DFT results

Compound	Case	Method	Remark	Result
clean Ru(0001) surface	reaction Hf(NMe2)4 → C8H23HfN4* + H* (by C-H scission; Hf(NMe2)4 = tetrakis(dimethylamido)hafnium) at a full inhibitor layer of butylsilane (bound by SiH3(nBu) → SiC4H10* + H2; 6.3 per nm²), less one molecule per cell,, 1.57 nm² cell	r2SCAN+rVV10	not checked against measurements; a surface atom is drawn up, over an unknown barrier; from a constrained structure, not a true saddle; the reference layer relaxed to a lower form	E_TS − E(separated reactants) 5.01 eV; barrier height measured from the adsorbed state 5.64 eV; ΔE_TS, inhibited minus uninhibited surface, each at its best site 8.58 eV
SiO2 (amorphous, dried, strained exposed Si, 1.4 free OH/nm²)	reaction [C6H5N]H* + Ru(EtCp)2 → [C6H5N]Ru(EtCp)* + EtCpH (Ru(EtCp)2 = bis(ethylcyclopentadienyl)ruthenium) at a full inhibitor layer of aniline (bound by aniline → C6H6N* + H*; 1.4 per nm²), 1.45 nm² cell	HSE06-D3(BJ)//r2SCAN+rVV10	not checked against measurements; one patch of a glass that a learned potential made; the slab has a lower form	E_TS − E(separated reactants) 2.09 eV; barrier height measured from the adsorbed state 3.15 eV; ΔE_rxn (separated reactants → adsorbed products) 1.12 eV; reaction energy between isolated reactants and isolated products 1.99 eV
hexagonal La2O3(0001) surface with a hydroxyl density of 10.0 OH/nm²	reaction Ru(tmm)(CO)3 → RuC7H6O3* (in which the surface's O-H bond parts; Ru(tmm)(CO)3 = tricarbonyl(trimethylenemethane)ruthenium), 1.20 nm² cell	r2SCAN+rVV10	this method missed its lab check on barriers; the slab has a lower form; the surface has many forms, and lower ones may exist	E_TS − E(separated reactants) -0.19 eV
clean Cu(111) surface	reaction Co(CO)3(NO) → Co(CO)2(NO)* + CO* at a full inhibitor layer of aniline (bound by aniline → C6H6N* + ½ H2; 5.4 per nm²), less one molecule per cell,, 1.48 nm² cell	optB88-vdW//r2SCAN+rVV10	not checked against measurements; the top may be a constrained point on the way into the layer	E_TS − E(separated reactants) 1.48 eV; barrier height measured from the adsorbed state 1.87 eV; ΔE_TS, inhibited minus uninhibited surface, each at its best site 1.91 eV